First-principles data

formula  space group  theory  Zn–Zn nearest-neighbor distance [Å]  Zn–Ga nearest-neighbor distance [Å]  Ag–Zn nearest-neighbor distance [Å]
AgZn8Ga2  C2/m  r2SCAN  2.54  2.57  2.63